First-principles data

Calculations on lanarkite-type Pb₂O(SeO₄) with r²SCAN yield an electron mass (at 14° from a) of 0.36 m_e, an electron mass (along b) of 0.50 m_e and an electron mass (at 14° from the normal to the ab plane) of 3.4 m_e.